amorphous InGaZnO4, Ga atom (bonded to 4 O; 3.40 Å from the defect) at interstitial H (charge -1; as a hydroxyl; nearest metals Zn at 2.3 Å, Zn at 2.5 Å, Zn at 2.6 Å, In at 2.7 Å and Ga at 3.3 Å) by LAK on r2SCAN geometries (remark: such values missed their lab check; a learned potential made the glass; it may ionize in a larger cell; metals trap two of the electrons, and in HSE06 such forms are almost never as stable as charge +1) => C_Q (e²qQ/h) of ⁷¹Ga 15.8 MHz